Br adsorbed on clean Ge(100)-p(2×2) with tilted dimers, 3.1 atoms/nm², surface unit cell of 1.28 nm² | r2SCAN+rVV10 (remark: from a provisional projection) | average Br–Ge ICOHP of added Br bonded to 1 Ge: -5.75 eV | mean Br-Ge bond order (ICOBI) for added Br bonded to 1 Ge: 0.92